Relaxed structures from a DFT study of Rh(hfac)(CO)2 adsorbed on Rh(211) precovered with 1.1 hfac per nm²

They can include metastable forms and reference structures, such as a clean host or a free molecule. Learned potentials proposed many of the starting structures, and made any amorphous part.

A slab (C10F12H2O4Rh120), relaxed in rev-vdW-DF2 with the first 60 atoms held:
148
Lattice="13.4753 0 0 -2.6951 13.2031 0 0 0 27.5" pbc="T T F"
Rh 6.738 0 6
Rh -0.27 1.32 6
Rh 6.199 2.641 6
Rh -0.808 3.961 6
Rh 5.66 5.281 6
Rh -1.347 6.601 6
Rh 5.121 7.922 6
Rh -1.887 9.242 6
Rh 4.582 10.562 6
Rh -2.426 11.883 6
Rh 2.156 0.44 6.778
Rh 8.624 1.76 6.778
Rh 1.617 3.081 6.778
Rh 8.085 4.401 6.778
Rh 1.078 5.721 6.778
Rh 7.546 7.042 6.778
Rh 0.539 8.362 6.778
Rh 7.007 9.682 6.778
Rh 0 11.002 6.778
Rh 6.468 12.323 6.778
Rh 11.05 0.88 7.556
Rh 4.043 2.2 7.556
Rh 10.511 3.521 7.556
Rh 3.504 4.841 7.556
Rh 9.972 6.161 7.556
Rh 2.965 7.482 7.556
Rh 9.433 8.802 7.556
Rh 2.426 10.122 7.556
Rh 8.894 11.443 7.556
Rh 1.887 12.763 7.556
Rh 0 0 8.334
Rh 6.468 1.32 8.334
Rh -0.539 2.641 8.334
Rh 5.929 3.961 8.334
Rh -1.078 5.281 8.334
Rh 5.39 6.601 8.334
Rh -1.617 7.922 8.334
Rh 4.851 9.242 8.334
Rh -2.156 10.562 8.334
Rh 4.312 11.883 8.334
Rh 8.894 0.44 9.112
Rh 1.887 1.76 9.112
Rh 8.355 3.081 9.112
Rh 1.347 4.401 9.112
Rh 7.816 5.721 9.112
Rh 0.808 7.042 9.112
Rh 7.277 8.362 9.112
Rh 0.27 9.682 9.112
Rh 6.738 11.002 9.112
Rh -0.269 12.323 9.112
Rh 4.312 0.88 9.89
Rh 10.78 2.2 9.89
Rh 3.773 3.521 9.89
Rh 10.241 4.841 9.89
Rh 3.234 6.161 9.89
Rh 9.702 7.482 9.89
Rh 2.695 8.802 9.89
Rh 9.163 10.122 9.89
Rh 2.156 11.443 9.89
Rh 8.624 12.763 9.89
Rh 6.18 2.64 10.648
Rh 12.105 6.598 10.65
Rh 11.031 11.879 10.649
Rh 13.186 1.319 10.654
Rh 12.64 3.958 10.656
Rh 5.642 5.282 10.654
Rh 5.094 7.919 10.655
Rh 11.566 9.235 10.654
Rh 4.558 10.558 10.652
Rh 4.018 13.194 10.654
Rh 2.134 0.438 11.386
Rh 8.593 1.75 11.401
Rh 1.591 3.079 11.397
Rh 8.067 4.395 11.387
Rh 1.049 5.71 11.398
Rh 7.519 7.043 11.398
Rh 0.512 8.352 11.395
Rh 6.976 9.678 11.394
Rh -0.03 11.002 11.4
Rh 6.442 12.319 11.398
Rh 11.053 0.876 12.206
Rh 4.043 2.208 12.178
Rh 10.511 3.49 12.214
Rh 3.511 4.837 12.207
Rh 9.97 6.16 12.183
Rh 2.968 7.45 12.215
Rh 9.433 8.83 12.212
Rh 2.422 10.12 12.183
Rh 8.893 11.45 12.179
Rh 1.884 12.787 12.21
Rh 6.456 1.329 13.015
Rh -0.527 2.638 13.03
Rh 5.94 3.97 13.015
Rh 12.386 5.288 13.029
Rh 5.401 6.603 13.03
Rh -1.615 7.927 13.033
Rh 4.851 9.235 13.034
Rh -2.153 10.566 13.021
Rh 4.319 11.884 13.037
Rh -2.684 13.2 13.012
Rh 8.85 0.451 13.69
Rh 1.855 1.739 13.68
Rh 8.339 3.087 13.693
Rh 1.304 4.412 13.689
Rh 7.801 5.72 13.688
Rh 0.789 7.044 13.692
Rh 7.284 8.371 13.701
Rh 0.253 9.68 13.689
Rh 6.702 10.983 13.683
Rh -0.262 12.331 13.698
Rh 10.181 4.849 14.418
Rh 9.656 7.45 14.418
Rh 2.632 8.806 14.415
Rh 2.112 11.409 14.416
Rh 4.274 0.874 14.487
Rh 10.754 2.208 14.462
Rh 3.712 3.491 14.457
Rh 3.202 6.165 14.466
Rh 9.125 10.122 14.489
Rh 8.564 12.74 14.457
O 4.664 1.585 16.327
C 4.458 2.899 16.342
O 9.537 10.85 16.322
C 9.339 12.165 16.332
O 10.544 1.875 16.509
F 6.822 3.178 16.49
C 3.068 3.373 16.508
O 2.948 5.803 16.505
F -1.768 12.406 16.514
C 7.956 12.652 16.515
F 13.23 1.042 16.635
F 5.615 4.987 16.701
H 2.387 2.551 16.758
H 7.277 11.837 16.793
C 2.593 4.668 16.92
C 10.534 12.924 16.932
C 10.209 0.747 16.955
C 5.647 3.659 16.95
F 0.304 4.179 17.294
F 7.94 0.307 17.474
C 1.413 4.659 17.923
C 9.099 0.75 18.033
F 5.642 3.499 18.297
F 10.501 12.819 18.285
F 1.14 5.884 18.382
F 8.89 1.972 18.531
F 1.671 3.849 18.973
F 6.714 13.117 19.05

A slab (C10F12H2O4Rh120), relaxed in rev-vdW-DF2 with the first 60 atoms held:
148
Lattice="13.4753 0 0 -2.6951 13.2031 0 0 0 27.5" pbc="T T F"
Rh 6.738 0 6
Rh -0.27 1.32 6
Rh 6.199 2.641 6
Rh -0.808 3.961 6
Rh 5.66 5.281 6
Rh -1.347 6.601 6
Rh 5.121 7.922 6
Rh -1.887 9.242 6
Rh 4.582 10.562 6
Rh -2.426 11.883 6
Rh 2.156 0.44 6.778
Rh 8.624 1.76 6.778
Rh 1.617 3.081 6.778
Rh 8.085 4.401 6.778
Rh 1.078 5.721 6.778
Rh 7.546 7.042 6.778
Rh 0.539 8.362 6.778
Rh 7.007 9.682 6.778
Rh 0 11.002 6.778
Rh 6.468 12.323 6.778
Rh 11.05 0.88 7.556
Rh 4.043 2.2 7.556
Rh 10.511 3.521 7.556
Rh 3.504 4.841 7.556
Rh 9.972 6.161 7.556
Rh 2.965 7.482 7.556
Rh 9.433 8.802 7.556
Rh 2.426 10.122 7.556
Rh 8.894 11.443 7.556
Rh 1.887 12.763 7.556
Rh 0 0 8.334
Rh 6.468 1.32 8.334
Rh -0.539 2.641 8.334
Rh 5.929 3.961 8.334
Rh -1.078 5.281 8.334
Rh 5.39 6.601 8.334
Rh -1.617 7.922 8.334
Rh 4.851 9.242 8.334
Rh -2.156 10.562 8.334
Rh 4.312 11.883 8.334
Rh 8.894 0.44 9.112
Rh 1.887 1.76 9.112
Rh 8.355 3.081 9.112
Rh 1.347 4.401 9.112
Rh 7.816 5.721 9.112
Rh 0.808 7.042 9.112
Rh 7.277 8.362 9.112
Rh 0.27 9.682 9.112
Rh 6.738 11.002 9.112
Rh -0.269 12.323 9.112
Rh 4.312 0.88 9.89
Rh 10.78 2.2 9.89
Rh 3.773 3.521 9.89
Rh 10.241 4.841 9.89
Rh 3.234 6.161 9.89
Rh 9.702 7.482 9.89
Rh 2.695 8.802 9.89
Rh 9.163 10.122 9.89
Rh 2.156 11.443 9.89
Rh 8.624 12.763 9.89
Rh 6.176 2.639 10.649
Rh 5.103 7.918 10.649
Rh 11.031 11.881 10.645
Rh 13.185 1.322 10.653
Rh 12.641 3.959 10.653
Rh 5.638 5.275 10.654
Rh 12.104 6.597 10.651
Rh 11.564 9.232 10.654
Rh 4.561 10.56 10.651
Rh 4.014 13.201 10.655
Rh 2.138 0.434 11.387
Rh 8.595 1.75 11.395
Rh 1.594 3.084 11.395
Rh 8.06 4.392 11.396
Rh 1.048 5.718 11.394
Rh 7.519 7.042 11.401
Rh 0.513 8.357 11.397
Rh 6.987 9.68 11.385
Rh -0.033 10.991 11.401
Rh 6.44 12.322 11.397
Rh 11.054 0.886 12.214
Rh 4.043 2.2 12.182
Rh 10.519 3.486 12.223
Rh 3.506 4.871 12.212
Rh 9.971 6.157 12.187
Rh 2.965 7.49 12.178
Rh 9.431 8.831 12.214
Rh 2.428 10.117 12.206
Rh 8.894 11.452 12.18
Rh 1.886 12.731 12.213
Rh 0.02 0.011 12.998
Rh 6.455 1.33 13.026
Rh -0.52 2.65 13.019
Rh 5.936 3.969 13.033
Rh -1.074 5.277 13.03
Rh 5.397 6.608 13.021
Rh -1.61 7.923 13.037
Rh 4.863 9.24 13.011
Rh 11.305 10.569 13.016
Rh 4.322 11.876 13.026
Rh 8.832 0.438 13.681
Rh 1.877 1.762 13.687
Rh 8.335 3.082 13.691
Rh 1.361 4.413 13.701
Rh 7.803 5.722 13.691
Rh 0.775 7.024 13.684
Rh 7.285 8.376 13.7
Rh 0.227 9.692 13.689
Rh 6.708 10.986 13.679
Rh -0.284 12.329 13.692
Rh 4.254 0.888 14.416
Rh 3.733 3.491 14.417
Rh 10.182 4.846 14.418
Rh 9.658 7.452 14.418
Rh 8.593 12.736 14.434
Rh 10.721 2.195 14.506
Rh 3.2 6.163 14.488
Rh 2.638 8.781 14.458
Rh 9.118 10.132 14.506
Rh 2.127 11.449 14.461
O 3.611 6.888 16.322
C 3.417 8.203 16.331
C 9.416 12.168 16.338
F 0.186 0.837 16.425
O 9.438 10.834 16.367
F -1.678 12.024 16.382
O 11.256 2.065 16.503
F 5.787 8.438 16.51
C 2.037 8.699 16.511
O 1.922 11.123 16.512
C 8.13 12.832 16.512
C 10.481 1.04 16.597
F 4.618 10.281 16.624
F 8.127 0.47 16.663
H 1.353 7.89 16.793
H 7.314 12.15 16.77
C 10.751 12.77 16.816
C 4.615 8.961 16.927
F 8.663 2.562 17.014
C 1.621 9.999 16.983
C 9.071 1.295 17.193
F -0.561 9.453 17.729
C 0.61 9.997 18.154
F 10.777 12.749 18.172
F 4.583 8.86 18.28
F 9.109 1.054 18.526
F 0.368 11.228 18.61
F 1.068 9.238 19.177

A slab (C10F12H2O4Rh120), relaxed in rev-vdW-DF2 with the first 60 atoms held:
148
Lattice="13.4753 0 0 -2.6951 13.2031 0 0 0 27.5" pbc="T T F"
Rh 6.738 0 6
Rh -0.27 1.32 6
Rh 6.199 2.641 6
Rh -0.808 3.961 6
Rh 5.66 5.281 6
Rh -1.347 6.601 6
Rh 5.121 7.922 6
Rh -1.887 9.242 6
Rh 4.582 10.562 6
Rh -2.426 11.883 6
Rh 2.156 0.44 6.778
Rh 8.624 1.76 6.778
Rh 1.617 3.081 6.778
Rh 8.085 4.401 6.778
Rh 1.078 5.721 6.778
Rh 7.546 7.042 6.778
Rh 0.539 8.362 6.778
Rh 7.007 9.682 6.778
Rh 0 11.002 6.778
Rh 6.468 12.323 6.778
Rh 11.05 0.88 7.556
Rh 4.043 2.2 7.556
Rh 10.511 3.521 7.556
Rh 3.504 4.841 7.556
Rh 9.972 6.161 7.556
Rh 2.965 7.482 7.556
Rh 9.433 8.802 7.556
Rh 2.426 10.122 7.556
Rh 8.894 11.443 7.556
Rh 1.887 12.763 7.556
Rh 0 0 8.334
Rh 6.468 1.32 8.334
Rh -0.539 2.641 8.334
Rh 5.929 3.961 8.334
Rh -1.078 5.281 8.334
Rh 5.39 6.601 8.334
Rh -1.617 7.922 8.334
Rh 4.851 9.242 8.334
Rh -2.156 10.562 8.334
Rh 4.312 11.883 8.334
Rh 8.894 0.44 9.112
Rh 1.887 1.76 9.112
Rh 8.355 3.081 9.112
Rh 1.347 4.401 9.112
Rh 7.816 5.721 9.112
Rh 0.808 7.042 9.112
Rh 7.277 8.362 9.112
Rh 0.27 9.682 9.112
Rh 6.738 11.002 9.112
Rh -0.269 12.323 9.112
Rh 4.312 0.88 9.89
Rh 10.78 2.2 9.89
Rh 3.773 3.521 9.89
Rh 10.241 4.841 9.89
Rh 3.234 6.161 9.89
Rh 9.702 7.482 9.89
Rh 2.695 8.802 9.89
Rh 9.163 10.122 9.89
Rh 2.156 11.443 9.89
Rh 8.624 12.763 9.89
Rh 6.176 2.638 10.65
Rh 5.102 7.918 10.649
Rh 11.031 11.882 10.648
Rh 13.188 1.321 10.654
Rh 12.64 3.958 10.655
Rh 5.637 5.274 10.654
Rh 12.105 6.597 10.652
Rh 11.564 9.233 10.654
Rh 4.562 10.561 10.654
Rh 4.016 13.201 10.656
Rh 2.138 0.434 11.387
Rh 8.595 1.749 11.398
Rh 1.59 3.083 11.398
Rh 8.058 4.391 11.394
Rh 1.047 5.717 11.393
Rh 7.516 7.042 11.4
Rh 0.513 8.358 11.398
Rh 6.985 9.68 11.386
Rh -0.031 10.992 11.401
Rh 6.443 12.321 11.397
Rh 11.058 0.876 12.206
Rh 4.041 2.199 12.183
Rh 10.514 3.49 12.214
Rh 3.504 4.869 12.212
Rh 9.969 6.159 12.183
Rh 2.964 7.489 12.179
Rh 9.43 8.826 12.21
Rh 2.429 10.118 12.206
Rh 8.894 11.449 12.178
Rh 1.887 12.732 12.214
Rh 0.011 0.009 13.015
Rh 6.458 1.328 13.028
Rh -0.528 2.642 13.029
Rh 5.932 3.966 13.033
Rh 12.397 5.274 13.034
Rh 5.394 6.605 13.021
Rh -1.61 7.923 13.037
Rh 4.862 9.238 13.012
Rh 11.307 10.571 13.015
Rh 4.325 11.88 13.029
Rh 8.849 0.452 13.689
Rh 1.872 1.759 13.687
Rh 8.336 3.083 13.692
Rh 1.355 4.411 13.701
Rh 7.8 5.719 13.689
Rh 0.773 7.022 13.683
Rh 7.285 8.371 13.698
Rh 0.226 9.693 13.69
Rh 6.705 10.98 13.68
Rh -0.284 12.328 13.692
Rh 4.252 0.888 14.418
Rh 3.727 3.489 14.418
Rh 10.179 4.846 14.415
Rh 9.658 7.448 14.416
Rh 10.751 2.205 14.466
Rh 3.196 6.161 14.489
Rh 2.635 8.779 14.457
Rh 9.126 10.116 14.488
Rh 2.13 11.45 14.461
Rh 8.563 12.731 14.456
O 3.609 6.89 16.322
C 3.412 8.205 16.331
O 9.532 10.831 16.323
C 9.322 12.145 16.338
O 10.507 1.836 16.504
F 5.781 8.441 16.514
C 2.029 8.693 16.517
O 1.925 11.119 16.51
F -1.788 12.418 16.489
C 7.933 12.609 16.518
F 4.614 10.283 16.63
F 13.182 1.03 16.678
H 1.35 7.879 16.795
H 7.258 11.782 16.772
C 10.132 0.698 16.898
C 4.608 8.963 16.931
C 10.512 12.909 16.941
C 1.591 9.992 16.958
F 7.825 0.197 17.15
F -0.672 9.552 17.495
C 8.898 0.684 17.835
C 0.49 9.997 18.045
F 8.594 1.91 18.275
F 4.574 8.86 18.283
F 10.503 12.762 18.29
F 0.284 11.22 18.542
F 6.405 13.082 18.901
F 0.808 9.163 19.062

A slab (C10F12H2O4Rh120), relaxed in rev-vdW-DF2 with the first 60 atoms held:
148
Lattice="13.4753 0 0 -2.6951 13.2031 0 0 0 27.5" pbc="T T F"
Rh 6.738 0 6
Rh -0.27 1.32 6
Rh 6.199 2.641 6
Rh -0.808 3.961 6
Rh 5.66 5.281 6
Rh -1.347 6.601 6
Rh 5.121 7.922 6
Rh -1.887 9.242 6
Rh 4.582 10.562 6
Rh -2.426 11.883 6
Rh 2.156 0.44 6.778
Rh 8.624 1.76 6.778
Rh 1.617 3.081 6.778
Rh 8.085 4.401 6.778
Rh 1.078 5.721 6.778
Rh 7.546 7.042 6.778
Rh 0.539 8.362 6.778
Rh 7.007 9.682 6.778
Rh 0 11.002 6.778
Rh 6.468 12.323 6.778
Rh 11.05 0.88 7.556
Rh 4.043 2.2 7.556
Rh 10.511 3.521 7.556
Rh 3.504 4.841 7.556
Rh 9.972 6.161 7.556
Rh 2.965 7.482 7.556
Rh 9.433 8.802 7.556
Rh 2.426 10.122 7.556
Rh 8.894 11.443 7.556
Rh 1.887 12.763 7.556
Rh 0 0 8.334
Rh 6.468 1.32 8.334
Rh -0.539 2.641 8.334
Rh 5.929 3.961 8.334
Rh -1.078 5.281 8.334
Rh 5.39 6.601 8.334
Rh -1.617 7.922 8.334
Rh 4.851 9.242 8.334
Rh -2.156 10.562 8.334
Rh 4.312 11.883 8.334
Rh 8.894 0.44 9.112
Rh 1.887 1.76 9.112
Rh 8.355 3.081 9.112
Rh 1.347 4.401 9.112
Rh 7.816 5.721 9.112
Rh 0.808 7.042 9.112
Rh 7.277 8.362 9.112
Rh 0.27 9.682 9.112
Rh 6.738 11.002 9.112
Rh -0.269 12.323 9.112
Rh 4.312 0.88 9.89
Rh 10.78 2.2 9.89
Rh 3.773 3.521 9.89
Rh 10.241 4.841 9.89
Rh 3.234 6.161 9.89
Rh 9.702 7.482 9.89
Rh 2.695 8.802 9.89
Rh 9.163 10.122 9.89
Rh 2.156 11.443 9.89
Rh 8.624 12.763 9.89
Rh 12.101 6.598 10.65
Rh 11.569 9.241 10.648
Rh 4.565 10.557 10.645
Rh 11.034 11.887 10.65
Rh 4.022 13.201 10.647
Rh 13.185 1.328 10.671
Rh 6.176 2.642 10.66
Rh 12.655 3.953 10.662
Rh 5.642 5.274 10.654
Rh 5.096 7.911 10.656
Rh 2.118 0.457 11.439
Rh 8.602 1.756 11.393
Rh 1.589 3.072 11.405
Rh 8.063 4.395 11.39
Rh 1.048 5.721 11.392
Rh 7.513 7.027 11.398
Rh 0.51 8.356 11.397
Rh 6.969 9.671 11.398
Rh -0.027 11.001 11.392
Rh 6.446 12.321 11.389
Rh 11.062 0.885 12.185
Rh 4.06 2.176 12.216
Rh 10.525 3.524 12.168
Rh 3.489 4.843 12.182
Rh 9.97 6.15 12.203
Rh 2.961 7.506 12.215
Rh 9.428 8.798 12.177
Rh 2.424 10.128 12.171
Rh 8.89 11.447 12.177
Rh 1.881 12.763 12.199
Rh -0.001 0 13.028
Rh 6.494 1.324 13.006
Rh -1.077 5.302 12.991
Rh 5.385 6.603 13.03
Rh 11.852 7.922 13.03
Rh 4.841 9.242 13.033
Rh 11.316 10.559 13.03
Rh 4.328 11.877 12.991
Rh 5.898 3.969 13.055
Rh -0.539 2.647 13.251
Rh 8.874 0.424 13.695
Rh 1.922 1.707 13.738
Rh 8.305 3.084 13.69
Rh 1.312 4.443 13.728
Rh 7.81 5.714 13.698
Rh 0.812 7.055 13.693
Rh 7.256 8.36 13.691
Rh 0.227 9.672 13.68
Rh 6.726 11 13.69
Rh -0.301 12.296 13.686
Rh 10.662 2.197 14.431
Rh 3.709 3.516 14.441
Rh 3.218 6.168 14.427
Rh 9.634 7.499 14.417
Rh 9.106 10.109 14.412
Rh 2.132 11.414 14.428
Rh 8.57 12.732 14.418
Rh 4.388 0.829 14.485
Rh 10.189 4.836 14.464
Rh 2.649 8.806 14.507
C -0.329 2.795 15.441
O 2.037 2.752 15.637
C 0.943 3.608 15.605
H -0.09 1.756 15.711
C 11.793 3.142 15.969
O 11.369 4.413 16.006
O 2.507 9.447 16.416
C 1.923 10.652 16.426
C 2.79 11.819 16.406
C 5.199 0.048 16.478
F 7.584 0.467 16.549
O 4.036 0.622 16.503
H 3.852 11.566 16.494
F -0.158 9.513 16.628
F 6.255 2.203 16.657
F 0.202 5.656 16.652
C 1.055 4.622 16.758
F 2.321 5.157 16.823
F -0.246 11.684 16.796
C 6.378 0.906 16.996
C 0.523 10.608 17.058
F 11.721 1.064 17.208
C 11.322 2.37 17.226
F 9.967 2.378 17.317
F 0.842 4.02 17.947
F 6.404 0.833 18.349
F 11.801 2.917 18.358
F 0.642 10.507 18.402

A slab (C17F18H3O8Rh121), relaxed in rev-vdW-DF2 with the first 60 atoms held:
167
Lattice="13.4753 0 0 -2.6951 13.2031 0 0 0 27.5" pbc="T T F"
Rh 6.738 0 6
Rh -0.27 1.32 6
Rh 6.199 2.641 6
Rh -0.808 3.961 6
Rh 5.66 5.281 6
Rh -1.347 6.601 6
Rh 5.121 7.922 6
Rh -1.887 9.242 6
Rh 4.582 10.562 6
Rh -2.426 11.883 6
Rh 2.156 0.44 6.778
Rh 8.624 1.76 6.778
Rh 1.617 3.081 6.778
Rh 8.085 4.401 6.778
Rh 1.078 5.721 6.778
Rh 7.546 7.042 6.778
Rh 0.539 8.362 6.778
Rh 7.007 9.682 6.778
Rh 0 11.002 6.778
Rh 6.468 12.323 6.778
Rh 11.05 0.88 7.556
Rh 4.043 2.2 7.556
Rh 10.511 3.521 7.556
Rh 3.504 4.841 7.556
Rh 9.972 6.161 7.556
Rh 2.965 7.482 7.556
Rh 9.433 8.802 7.556
Rh 2.426 10.122 7.556
Rh 8.894 11.443 7.556
Rh 1.887 12.763 7.556
Rh 0 0 8.334
Rh 6.468 1.32 8.334
Rh -0.539 2.641 8.334
Rh 5.929 3.961 8.334
Rh -1.078 5.281 8.334
Rh 5.39 6.601 8.334
Rh -1.617 7.922 8.334
Rh 4.851 9.242 8.334
Rh -2.156 10.562 8.334
Rh 4.312 11.883 8.334
Rh 8.894 0.44 9.112
Rh 1.887 1.76 9.112
Rh 8.355 3.081 9.112
Rh 1.347 4.401 9.112
Rh 7.816 5.721 9.112
Rh 0.808 7.042 9.112
Rh 7.277 8.362 9.112
Rh 0.27 9.682 9.112
Rh 6.738 11.002 9.112
Rh -0.269 12.323 9.112
Rh 4.312 0.88 9.89
Rh 10.78 2.2 9.89
Rh 3.773 3.521 9.89
Rh 10.241 4.841 9.89
Rh 3.234 6.161 9.89
Rh 9.702 7.482 9.89
Rh 2.695 8.802 9.89
Rh 9.163 10.122 9.89
Rh 2.156 11.443 9.89
Rh 8.624 12.763 9.89
Rh 13.199 1.311 10.65
Rh 12.111 6.583 10.65
Rh 11.568 9.231 10.632
Rh 6.722 0.009 10.658
Rh 6.177 2.648 10.674
Rh 12.651 3.954 10.657
Rh 5.647 5.277 10.662
Rh 5.105 7.935 10.664
Rh 4.572 10.57 10.658
Rh 11.036 11.877 10.652
Rh 2.157 0.412 11.425
Rh 8.589 1.779 11.441
Rh 1.601 3.068 11.39
Rh 8.047 4.398 11.415
Rh 1.057 5.73 11.423
Rh 7.513 7.044 11.402
Rh 0.522 8.34 11.372
Rh -0.018 10.983 11.413
Rh 6.44 12.326 11.419
Rh 6.992 9.709 11.46
Rh 11.043 0.863 12.175
Rh 4.063 2.195 12.194
Rh 10.515 3.511 12.194
Rh 3.521 4.848 12.171
Rh 9.956 6.153 12.19
Rh 2.972 7.496 12.216
Rh 9.432 8.788 12.171
Rh 2.447 10.129 12.173
Rh 8.89 11.457 12.193
Rh 1.881 12.747 12.216
Rh 11.851 7.9 12.944
Rh 13.457 0.009 13.007
Rh 6.463 1.321 13.031
Rh -0.534 2.64 13.011
Rh 5.395 6.631 12.998
Rh 4.866 9.286 13.045
Rh 11.306 10.559 12.963
Rh 4.281 11.884 13.01
Rh 12.355 5.251 13.051
Rh 5.923 3.982 13.246
Rh 0.254 9.634 13.604
Rh 1.842 1.748 13.687
Rh 8.372 3.053 13.721
Rh 1.29 4.386 13.689
Rh 0.783 7.008 13.713
Rh 7.271 8.372 13.716
Rh 8.814 0.409 13.77
Rh 7.795 5.803 13.768
Rh 6.77 11.025 13.799
Rh -0.345 12.292 13.752
Rh 4.238 0.887 14.429
Rh 10.735 2.146 14.449
Rh 3.648 3.518 14.439
Rh 3.181 6.133 14.436
Rh 10.186 4.8 14.457
Rh 9.802 7.473 14.526
Rh 2.654 8.801 14.462
Rh 9.189 10.098 14.508
Rh 2.029 11.448 14.541
Rh 8.791 12.68 14.477
C 6.095 4.113 15.433
O 0.157 8.477 15.539
Rh -1.835 9.393 15.491
O 8.452 4.049 15.643
C 7.369 4.917 15.619
H 6.314 3.074 15.713
O -0.603 11.301 15.728
O 7.091 12.076 15.727
C 9.088 0.045 15.841
C 4.761 4.505 15.971
O 4.38 5.789 15.963
C 11.054 7.524 16.019
C 1.34 8.867 16.125
O 12.096 0.432 16.201
C 9.812 1.289 16.222
C 0.65 11.37 16.237
C 10.011 10.278 16.281
F 4.467 11.908 16.326
C 1.589 10.283 16.392
C 11.231 1.375 16.465
F 6.961 0.878 16.573
H 9.191 2.069 16.672
F 6.701 6.986 16.681
C 5.126 13.037 16.68
F 3.031 0.487 16.772
C 7.434 5.865 16.835
O 11.485 6.889 16.909
F -0.494 2.907 16.978
F 1.553 6.635 16.971
F 2.894 3.554 17.14
F 8.706 6.242 17.099
H 2.399 10.467 17.102
C 4.237 3.792 17.249
C 1.72 7.938 17.286
C 0.739 12.485 17.285
C 11.781 2.463 17.403
O 9.81 10.666 17.368
F 4.845 2.6 17.453
F 10.945 3.526 17.489
F 3.005 8.128 17.662
F 1.987 12.656 17.768
F 6.984 5.222 17.942
F 5.443 12.914 17.99
F 4.406 4.54 18.349
F -0.078 12.211 18.319
F 0.933 8.194 18.361
F 11.936 1.959 18.646

A slab (C17F18H3O8Rh121), relaxed in rev-vdW-DF2 with the first 60 atoms held:
167
Lattice="13.4753 0 0 -2.6951 13.2031 0 0 0 27.5" pbc="T T F"
Rh 6.738 0 6
Rh -0.27 1.32 6
Rh 6.199 2.641 6
Rh -0.808 3.961 6
Rh 5.66 5.281 6
Rh -1.347 6.601 6
Rh 5.121 7.922 6
Rh -1.887 9.242 6
Rh 4.582 10.562 6
Rh -2.426 11.883 6
Rh 2.156 0.44 6.778
Rh 8.624 1.76 6.778
Rh 1.617 3.081 6.778
Rh 8.085 4.401 6.778
Rh 1.078 5.721 6.778
Rh 7.546 7.042 6.778
Rh 0.539 8.362 6.778
Rh 7.007 9.682 6.778
Rh 0 11.002 6.778
Rh 6.468 12.323 6.778
Rh 11.05 0.88 7.556
Rh 4.043 2.2 7.556
Rh 10.511 3.521 7.556
Rh 3.504 4.841 7.556
Rh 9.972 6.161 7.556
Rh 2.965 7.482 7.556
Rh 9.433 8.802 7.556
Rh 2.426 10.122 7.556
Rh 8.894 11.443 7.556
Rh 1.887 12.763 7.556
Rh 0 0 8.334
Rh 6.468 1.32 8.334
Rh -0.539 2.641 8.334
Rh 5.929 3.961 8.334
Rh -1.078 5.281 8.334
Rh 5.39 6.601 8.334
Rh -1.617 7.922 8.334
Rh 4.851 9.242 8.334
Rh -2.156 10.562 8.334
Rh 4.312 11.883 8.334
Rh 8.894 0.44 9.112
Rh 1.887 1.76 9.112
Rh 8.355 3.081 9.112
Rh 1.347 4.401 9.112
Rh 7.816 5.721 9.112
Rh 0.808 7.042 9.112
Rh 7.277 8.362 9.112
Rh 0.27 9.682 9.112
Rh 6.738 11.002 9.112
Rh -0.269 12.323 9.112
Rh 4.312 0.88 9.89
Rh 10.78 2.2 9.89
Rh 3.773 3.521 9.89
Rh 10.241 4.841 9.89
Rh 3.234 6.161 9.89
Rh 9.702 7.482 9.89
Rh 2.695 8.802 9.89
Rh 9.163 10.122 9.89
Rh 2.156 11.443 9.89
Rh 8.624 12.763 9.89
Rh 13.185 1.317 10.649
Rh 6.187 2.632 10.647
Rh 12.11 6.598 10.648
Rh 11.574 9.243 10.644
Rh 4.564 10.556 10.648
Rh 11.032 11.887 10.643
Rh 12.644 3.954 10.652
Rh 5.641 5.277 10.653
Rh 5.096 7.918 10.656
Rh 4.024 13.191 10.657
Rh 2.13 0.436 11.396
Rh 8.603 1.742 11.427
Rh 1.591 3.082 11.395
Rh 8.066 4.392 11.396
Rh 1.057 5.727 11.405
Rh 7.521 7.035 11.399
Rh 0.53 8.363 11.394
Rh 6.987 9.681 11.424
Rh -0.024 11.001 11.405
Rh 6.444 12.301 11.42
Rh 11.013 0.869 12.192
Rh 4.044 2.206 12.177
Rh 10.503 3.546 12.211
Rh 3.502 4.852 12.202
Rh 9.974 6.168 12.206
Rh 9.439 8.794 12.172
Rh 2.429 10.125 12.204
Rh 8.891 11.415 12.215
Rh 1.882 12.79 12.219
Rh 2.964 7.483 12.251
Rh 13.466 -0.001 13.031
Rh 6.458 1.33 12.999
Rh 12.93 2.641 13.037
Rh 5.929 3.959 13.003
Rh 12.39 5.296 13.012
Rh 5.398 6.592 13.041
Rh -1.594 7.93 13.001
Rh 4.87 9.224 12.971
Rh -2.151 10.573 13.006
Rh 4.295 11.869 12.971
Rh 1.833 1.745 13.675
Rh 8.344 3.078 13.692
Rh 1.289 4.415 13.676
Rh 7.785 5.7 13.69
Rh 0.814 7.075 13.703
Rh 7.265 8.336 13.687
Rh 0.256 9.671 13.688
Rh -0.285 12.345 13.696
Rh 8.828 0.422 13.907
Rh 6.766 10.962 13.89
Rh 10.754 2.194 14.418
Rh 3.699 3.497 14.431
Rh 8.649 12.794 14.425
Rh 4.278 0.902 14.465
Rh 10.214 4.828 14.46
Rh 3.173 6.138 14.488
Rh 9.682 7.466 14.47
Rh 9.226 10.09 14.474
Rh 2.027 11.455 14.479
Rh 2.764 8.845 14.553
Rh 4.802 11.816 15.586
C 8.382 0.414 15.829
C 6.511 10.745 15.813
O 3.996 9.829 16.001
O 4.899 1.708 16.213
C 4.528 2.98 16.294
C 10.257 8.329 16.323
O 9.93 9.613 16.3
F -0.943 9.04 16.359
C 3.092 3.256 16.493
F 6.836 3.571 16.476
O 10.013 5.042 16.52
O 2.674 5.649 16.452
C 9.198 7.321 16.54
C 2.756 9.683 16.495
C 1.849 10.867 16.534
F -1.294 6.889 16.575
H 2.532 2.349 16.743
F 5.391 5.184 16.749
O 8.547 1.089 16.778
C 2.429 4.476 16.845
O 6.901 10.257 16.809
H 0.82 10.611 16.807
C 5.602 3.864 16.946
F 0.085 4.121 16.889
H 8.259 7.786 16.864
C 11.68 8.11 16.861
C 9.413 5.988 17.076
C 2.369 12.014 17.256
O 3.551 12.42 17.254
F 0.238 13.068 17.563
C 1.153 4.332 17.713
F 3.651 7.822 17.699
C 2.696 8.762 17.723
F 1.487 8.174 17.837
F 11.686 8.251 18.206
C 1.378 12.722 18.22
F 5.611 3.644 18.281
F 0.917 5.434 18.429
C 8.836 5.691 18.482
F 1.232 3.278 18.553
F 7.556 6.128 18.563
F 4.59 0.606 18.791
F 8.864 4.388 18.77
F 2.893 9.508 18.849
F 1.028 11.851 19.196
F 9.562 6.358 19.411
